DFT results

ordered GaAs₀.₇₅Sb₀.₂₅ (P-4m2), on the lattice of In4As3Sb by DFT-r2SCAN -> average nearest-neighbor distance 2.681 angstrom, ⟨d⟩ from the Ga site to its 4 NNs 2.696 angstrom
ordered CsPbICl₁.₅Br₀.₅ (Amm2), +5.4% shear strain between [100] and [001] by DFT-HSE06 -> average nearest-neighbor distance 3.118 angstrom, d_min(Br–first shell) 3.037 angstrom, distance from bromine to the furthest atom in its first coordination sphere 3.037 angstrom